DFT results

Formula  Symmetry  System  Functional  Result
tetragonal CaCoPdGe$_2$  I$\bar{4}$m2, tetragonal  -  hybrid DFT (HSE06)  electronic DOS in a window of about ±0.4 eV centered on the Fermi energy 0.344 states/eV per atom; spin polarisation near the Fermi level 1.55 %; maximum local spin moment 1.871 μB
Pd5CuSe8  I-4m2  neutral C interstitial, 28-atom cell  r²SCAN+SOC  electronic DOS in a window of about ±0.4 eV centered on the Fermi energy 0.448 states/eV per atom